According to LDA, monoclinic Y₄Te₃Se₂S₂ [C2] has an effective mass of electrons of 0.34 mₑ.
According to LDA, monoclinic Rb₂HOCl [P2₁/m] has an effective mass of electrons of 0.39 mₑ.
According to HSE06, tetragonal Cu₂AgPSe₄ [I-42m] has an effective mass of electrons of 0.14 mₑ.
At the r2SCAN level, tetragonal GaBiO₂S [P4mm] shows an effective mass of electrons of 0.32 mₑ.
According to r2SCAN, HgMg3Se4 [P-43m] has an effective mass of electrons of 0.17 mₑ.
According to EV93, trigonal NaKPdC₂ (sodium potassium palladium carbide) [P3m1] has an effective mass of electrons of 0.36 mₑ.
According to mBJ, tetragonal HgLiAgSiTe₄ [I-4] has an effective mass of electrons of 0.17 mₑ.
According to r²SCAN+rVV10, rhombohedral Ba₃La₄O₉ (barium lanthanum oxide) [R-3] has an effective mass of electrons of 0.48 mₑ.
According to r²SCAN+SOC, rhombohedral KBa₂InBr₆ (potassium barium indium bromide) [R3] has an effective mass of electrons of 1.30 mₑ.
At the PBEsol level, tetragonal SnPbTi₂O₆ (tin lead titanium oxide) [I4mm] (remark: doubtful) shows an effective mass of electrons of 0.93 mₑ.
According to r2SCAN, rhombohedral La₆CoO₁₂ (lanthanum cobalt oxide) [R-3] (remark: doubtful: the gap is so narrow that the bands may be inverted) has an effective mass of electrons of 3.98 mₑ.
At the PBEsol level, tetragonal Sr₂Ba₂P₂O [I4/mmm] shows an effective mass of electrons of 0.19 mₑ.
At the r2SCAN level, monoclinic Pb₅STe₄ [C2/m] (remark: doubtful) shows an effective mass of electrons of 0.17 mₑ.
According to LMBJ, cubic Ti-Au-Ga compound TiAuGa [F-43m] has an effective mass of electrons of 0.82 mₑ.
According to LDA (VWN), cubic Hf-Au-Ga compound HfAuGa [F-43m] has an effective mass of electrons of 0.38 mₑ.
At the PBEsol level, monoclinic BiInTl₃Ba₄As₃ [Cm] (remark: doubtful) shows an effective mass of electrons of 0.61 mₑ.
According to r²SCAN+D3(BJ)-ATM, Cd2GeSe4 [I-42m] has an effective mass of electrons of 0.19 mₑ.
At the r2SCAN level, monoclinic AgBSe₂ [Cc] shows an effective mass of electrons of 0.64 mₑ.
According to PBEsol, LiCaBi [P63mc] has an effective mass of electrons of 0.13 mₑ.
At the r²SCAN+SOC level, Rb2AgF3 [Immm] shows an effective mass of electrons of 0.55 mₑ.
According to PBEsol+D3, rhombohedral MgAl₂Te₄ (magnesium aluminum telluride) [R-3m] (remark: doubtful) has an effective mass of electrons of 0.13 mₑ.
According to TASK, cubic Hf-Au-In compound HfAuIn [F-43m] has an effective mass of electrons of 0.39 mₑ.
According to PBEsol, hexagonal Cd₆SeS₅ [P-62m] has an effective mass of electrons of 0.09 mₑ.
At the LDA level, orthorhombic Cs₂Pt₃Te₄ (cesium platinum telluride) [Fmmm] shows an effective mass of electrons of 0.59 mₑ.
According to PBEsol, YIn2GaO6 [P-6m2] has an effective mass of electrons of 0.21 mₑ.
According to PBEsol, monoclinic Cs₂PbI₄ (cesium lead iodide) [C2/m] has an effective mass of electrons of 0.49 mₑ.
At the HSE06 level, AuGaTe2 [I-42d] (remark: doubtful: the gap is so narrow that the bands may be inverted) shows an effective mass of electrons of 0.03 mₑ.
According to r2SCAN, orthorhombic SrAl₂O₄ (strontium aluminate) [Ama2] has an effective mass of electrons of 0.45 mₑ.
At the AM05 level, rhombohedral BeHg₂Zn₂S₅ (beryllium mercury zinc sulfide) [R3m] shows an effective mass of electrons of 0.12 mₑ.
According to LDA, monoclinic MgPb₂SnTe₄ (magnesium lead tin telluride) [C2/m] (remark: doubtful: the gap is so narrow that the bands may be inverted) has an effective mass of electrons of 0.17 mₑ.
According to r2SCAN, rhombohedral K₂RbYI₆ (potassium rubidium yttrium iodide) [R3] (remark: doubtful: two programs disagree under PBEsol) has an effective mass of electrons of 3.43 mₑ.
At the r2SCAN level, BaMg3O4 [Pm-3m] shows an effective mass of electrons of 0.27 mₑ.